{"formula": "SnO2 (P42/mnm) with Mo on 3.12% of the Sn sites (8.6×10²⁰ cm⁻³)", "case": "periodic array of neutral dopants, at the undoped r2SCAN lattice, no spin-orbit coupling", "xc": "TASK on r2SCAN geometries", "remark": "not checked against measurements", "calculated mean energy of the second-lowest majority-spin impurity band in the gap (above the valence band edge) [eV]": 2.52, "calculated bottom of the second-lowest majority-spin impurity band in the gap (above the valence band edge) [eV]": 2.51, "calculated top of the second-lowest majority-spin impurity band in the gap (above the valence band edge) [eV]": 2.53, "filling of the second-lowest majority-spin impurity band in the gap [%]": 100, "share on Mo of the second-lowest majority-spin impurity band in the gap [%]": 72, "weight of the second-lowest majority-spin in-gap impurity band on the atoms neighboring Mo [%]": 19}
{"formula": "P63mc 4H-SiC with 6.25% Ga occupancy of the C sublattice (3.0×10²¹ cm⁻³)", "case": "periodic neutral impurity centers of 3m symmetry, hexagonal site with a first shell of 4 Si, pristine r2SCAN lattice vectors, non-SOC calculation", "xc": "r2SCAN meta-GGA", "remark": "not checked against measurements; another form is close in energy, and other methods may prefer it; the valence band edge is ill-defined", "calculated mean energy of the second-lowest majority-spin impurity band in the gap (above the valence band edge) [eV]": 1.56, "calculated bottom of the second-lowest majority-spin impurity band in the gap (above the valence band edge) [eV]": 0.59, "calculated top of the second-lowest majority-spin impurity band in the gap (above the valence band edge) [eV]": 2.34, "filling of the second-lowest majority-spin impurity band in the gap [%]": 70, "share on Ga of the second-lowest majority-spin impurity band in the gap [%]": 36, "weight of the second-lowest majority-spin in-gap impurity band on the atoms neighboring Ga [%]": 31}
{"formula": "zinc-blende SiC (3C, F-43m) containing 7.6×10²⁰ In atoms/cm³ in place of 1.56% of the C atoms", "case": "periodically repeated neutral dopants, lattice constants fixed at the undoped r2SCAN values, no SOC", "xc": "TASK on r2SCAN geometries", "remark": "not checked against measurements", "calculated mean energy of the second-lowest majority-spin impurity band in the gap (above the valence band edge) [eV]": 1.59, "calculated bottom of the second-lowest majority-spin impurity band in the gap (above the valence band edge) [eV]": 1.42, "calculated top of the second-lowest majority-spin impurity band in the gap (above the valence band edge) [eV]": 1.77, "filling of the second-lowest majority-spin impurity band in the gap [%]": 100, "share on In of the second-lowest majority-spin impurity band in the gap [%]": 31, "weight of the second-lowest majority-spin in-gap impurity band on the atoms neighboring In [%]": 24}
{"formula": "P63mc 4H-SiC with 2.78% Bi occupancy of the C sublattice (1.3×10²¹ cm⁻³)", "case": "periodic neutral impurity centers of 3m symmetry, hexagonal site with a first shell of 4 Si, pristine r2SCAN lattice vectors, non-SOC calculation", "xc": "HSE06 on r2SCAN geometries", "remark": "not checked against measurements; another form is close in energy, and other methods may prefer it; dopant states pin the Fermi level, so the carrier count is an estimate; the valence band edge is ill-defined", "calculated mean energy of the second-lowest majority-spin impurity band in the gap (above the valence band edge) [eV]": 0.76, "calculated bottom of the second-lowest majority-spin impurity band in the gap (above the valence band edge) [eV]": 0.38, "calculated top of the second-lowest majority-spin impurity band in the gap (above the valence band edge) [eV]": 0.980, "filling of the second-lowest majority-spin impurity band in the gap [%]": 100, "share on Bi of the second-lowest majority-spin impurity band in the gap [%]": 31, "weight of the second-lowest majority-spin in-gap impurity band on the atoms neighboring Bi [%]": 15}
{"formula": "SnO2 (tetragonal, P42/mnm) with 4.17% Mo occupancy of the Sn site (1.1×10²¹ cm⁻³)", "case": "periodically repeated neutral dopants, lattice constants fixed at the undoped r2SCAN values, no SOC", "xc": "HSE06 on r2SCAN geometries", "remark": "not checked against measurements", "calculated mean energy of the second-lowest majority-spin impurity band in the gap (above the valence band edge) [eV]": 2.18, "calculated bottom of the second-lowest majority-spin impurity band in the gap (above the valence band edge) [eV]": 2.16, "calculated top of the second-lowest majority-spin impurity band in the gap (above the valence band edge) [eV]": 2.20, "filling of the second-lowest majority-spin impurity band in the gap [%]": 100, "share on Mo of the second-lowest majority-spin impurity band in the gap [%]": 70, "weight of the second-lowest majority-spin in-gap impurity band on the atoms neighboring Mo [%]": 21}
{"formula": "P63mc 4H-SiC with 2.78% Ga occupancy of the C sublattice (1.3×10²¹ cm⁻³)", "case": "periodic neutral impurity centers of 3m symmetry, hexagonal site with a first shell of 4 Si, pristine r2SCAN lattice vectors, non-SOC calculation", "xc": "TASK on r2SCAN geometries", "remark": "not checked against measurements; another form is close in energy, and other methods may prefer it; the valence band edge is ill-defined", "calculated mean energy of the second-lowest majority-spin impurity band in the gap (above the valence band edge) [eV]": 0.77, "calculated bottom of the second-lowest majority-spin impurity band in the gap (above the valence band edge) [eV]": 0.62, "calculated top of the second-lowest majority-spin impurity band in the gap (above the valence band edge) [eV]": 1.37, "filling of the second-lowest majority-spin impurity band in the gap [%]": 99, "share on Ga of the second-lowest majority-spin impurity band in the gap [%]": 30, "weight of the second-lowest majority-spin in-gap impurity band on the atoms neighboring Ga [%]": 24}
{"formula": "4H-SiC (P63mc) with Bi on 6.25% of the C sites (3.0×10²¹ cm⁻³)", "case": "periodic array of neutral dopants, site beside 4 Si (hexagonal), at the undoped r2SCAN lattice, site symmetry 3m, no spin-orbit coupling", "xc": "LAK on r2SCAN geometries", "remark": "not checked against measurements; another form is close in energy, and other methods may prefer it; the valence band edge is ill-defined", "calculated mean energy of the second-lowest majority-spin impurity band in the gap (above the valence band edge) [eV]": 1.25, "calculated bottom of the second-lowest majority-spin impurity band in the gap (above the valence band edge) [eV]": 0.42, "calculated top of the second-lowest majority-spin impurity band in the gap (above the valence band edge) [eV]": 2.32, "filling of the second-lowest majority-spin impurity band in the gap [%]": 97, "share on Bi of the second-lowest majority-spin impurity band in the gap [%]": 33, "weight of the second-lowest majority-spin in-gap impurity band on the atoms neighboring Bi [%]": 24}
{"formula": "P63mc 4H-SiC with 6.25% In occupancy of the C sublattice (3.0×10²¹ cm⁻³)", "case": "periodic neutral impurity centers of 3m symmetry, hexagonal site with a first shell of 4 Si, pristine r2SCAN lattice vectors, non-SOC calculation", "xc": "TASK on r2SCAN geometries", "remark": "not checked against measurements; another form is close in energy, and other methods may prefer it", "calculated mean energy of the second-lowest majority-spin impurity band in the gap (above the valence band edge) [eV]": 1.81, "calculated bottom of the second-lowest majority-spin impurity band in the gap (above the valence band edge) [eV]": 1.38, "calculated top of the second-lowest majority-spin impurity band in the gap (above the valence band edge) [eV]": 2.14, "filling of the second-lowest majority-spin impurity band in the gap [%]": 100, "share on In of the second-lowest majority-spin impurity band in the gap [%]": 32, "weight of the second-lowest majority-spin in-gap impurity band on the atoms neighboring In [%]": 25}
{"formula": "3C-SiC crystal (F-43m) with 1.5×10²¹ indium atoms per cubic centimeter incorporated on 3.12% of its carbon sites", "case": "periodically repeated neutral dopants, lattice constants fixed at the undoped r2SCAN values, no SOC", "xc": "TASK on r2SCAN geometries", "remark": "not checked against measurements", "calculated mean energy of the second-lowest majority-spin impurity band in the gap (above the valence band edge) [eV]": 1.74, "calculated bottom of the second-lowest majority-spin impurity band in the gap (above the valence band edge) [eV]": 1.61, "calculated top of the second-lowest majority-spin impurity band in the gap (above the valence band edge) [eV]": 1.96, "filling of the second-lowest majority-spin impurity band in the gap [%]": 100, "share on In of the second-lowest majority-spin impurity band in the gap [%]": 31, "weight of the second-lowest majority-spin in-gap impurity band on the atoms neighboring In [%]": 24}
{"formula": "3C-SiC crystal (F-43m) with 1.5×10²¹ aluminum atoms per cubic centimeter incorporated on 3.12% of its carbon sites", "case": "periodically repeated neutral dopants, lattice constants fixed at the undoped r2SCAN values, no SOC", "xc": "LAK on r2SCAN geometries", "remark": "not checked against measurements; the valence band edge is ill-defined", "calculated mean energy of the second-lowest majority-spin impurity band in the gap (above the valence band edge) [eV]": 1.07, "calculated bottom of the second-lowest majority-spin impurity band in the gap (above the valence band edge) [eV]": 0.97, "calculated top of the second-lowest majority-spin impurity band in the gap (above the valence band edge) [eV]": 1.23, "filling of the second-lowest majority-spin impurity band in the gap [%]": 100, "share on Al of the second-lowest majority-spin impurity band in the gap [%]": 20, "weight of the second-lowest majority-spin in-gap impurity band on the atoms neighboring Al [%]": 29}
{"formula": "N-site-doped GaN (P63mc, [Ge]/([Ge]+[N]) = 6.25%, N_Ge = 2.7×10²¹ cm⁻³)", "case": "periodically repeated neutral dopants, lattice constants fixed at the undoped r2SCAN values, no SOC", "xc": "HSE06 on r2SCAN geometries", "remark": "not checked against measurements; the valence band edge is ill-defined", "calculated mean energy of the second-lowest majority-spin impurity band in the gap (above the valence band edge) [eV]": 0.93, "calculated bottom of the second-lowest majority-spin impurity band in the gap (above the valence band edge) [eV]": 0.67, "calculated top of the second-lowest majority-spin impurity band in the gap (above the valence band edge) [eV]": 2.07, "filling of the second-lowest majority-spin impurity band in the gap [%]": 94, "share on Ge of the second-lowest majority-spin impurity band in the gap [%]": 32, "weight of the second-lowest majority-spin in-gap impurity band on the atoms neighboring Ge [%]": 26}